DFT results

AM05 predicts that the (010) facet of intermetallic LaPdCuSn2 in P21/m, No. 11 (11.1 Å film) has a N(E) within ~0.2 eV of E_F of 0.567 states/eV per atom.